Calculated properties

We ran scalar-relativistic LDA on an isolated pair of neutral Rb and Cd atoms (lowest electronic state found, relative to the separate atoms) (remark: not checked against measurements) and found that its interaction energy (0.3 Å apart) is 10549.6 eV, its interaction energy (0.35 Å apart) is 7179.6 eV, its interaction energy (0.4 Å apart) is 5075.7 eV, its interaction energy (0.45 Å apart) is 3571.1 eV, its interaction energy (0.5 Å apart) is 2585.0 eV and its interaction energy (0.6 Å apart) is 1469.9 eV.
We ran scalar-relativistic Hartree-Fock on a pair of neutral Sr and In atoms in vacuum (lowest-lying state found, measured from the free-atom dissociation limit) (remark: not checked against measurements) and found that its interaction energy (0.3 Å apart) is 10995.6 eV, its interaction energy (0.35 Å apart) is 7533.5 eV, its interaction energy (0.4 Å apart) is 5271.1 eV, its interaction energy (0.45 Å apart) is 3725.3 eV, its interaction energy (0.5 Å apart) is 2721.3 eV and its interaction energy (0.6 Å apart) is 1567.4 eV.
We ran scalar-relativistic ωB97M-V on a pair of neutral Te and W atoms in vacuum (lowest-lying state found, measured from the free-atom dissociation limit) (remark: not checked against measurements; lacks spin-orbit coupling, which matters here) and found that its interaction energy (1.8 Å apart) is 7.391 eV, its interaction energy (2 Å apart) is 0.480 eV, its interaction energy (2.2 Å apart) is -2.110 eV and its interaction energy (2.4 Å apart) is -2.865 eV.
When a pair of neutral Br and Os atoms in vacuum (lowest-lying state found, measured from the free-atom dissociation limit) is calculated with scalar-relativistic PBE0 (remark: not checked against measurements; lacks spin-orbit coupling, which matters here), the interaction energy (1.1 Å apart) is 133.6 eV, the interaction energy (1.2 Å apart) is 83.54 eV, the interaction energy (1.3 Å apart) is 52.12 eV, the interaction energy (1.4 Å apart) is 32.13 eV, the interaction energy (1.5 Å apart) is 19.31 eV and the interaction energy (1.6 Å apart) is 10.69 eV.